Simulation summary

| Crystal | Space group | Functional | Result |
|---|---|---|---|
| double perovskite Ca2CrTaO6 | - | r²SCAN+U | calculated volume deformation potential of the minimum direct band gap -0.56 eV; logarithmic volume derivative of the magnetic moment 0.17; bulk modulus under hydrostatic loading 185 GPa |
| C12H38CuO14S8 | P-1 | r²SCAN+rVV10 | enthalpy of formation -0.48 eV per atom |
| Ru1 Sn1 Zr1 | P4/nmm | DFT (r2SCAN) | average Zr Bader charge 1.52 e; average Ru Bader charge -1.06 e; average Sn Bader charge -0.46 e |
| C1 S2 Sc3 | C2/m | DFT (r2SCAN) | cell volume per atom 16.1 Å³/atom |